With DFT-LDA, we obtain for zirconium tantalum carbide (ZrTaC₂) [#156] a density of states N(E) averaged over approximately EF ± 0.4 eV of 0.271 states/eV per atom. Calculations on gold cadmium antimonide (Au₄CdSb₃) [#65] with DFT (r2SCAN) yield a density of states N(E) averaged over approximately EF ± 0.4 eV of 0.447 states/eV per atom. With r2SCAN+SOC, we obtain for the Sc-Zr-Zn compound ScZr₁₂Zn₃ [#123] a density of states N(E) averaged over approximately EF ± 0.4 eV of 1.001 states/eV per atom. Calculations on a neutral Au self-interstitial (Auᵢ) in Pd-Au-In compound Pd₃Au₁₂In [#123] (supercell size: 32 atoms) with DFT (PBEsol) yield a density of states N(E) averaged over approximately EF ± 0.4 eV of 0.309 states/eV per atom.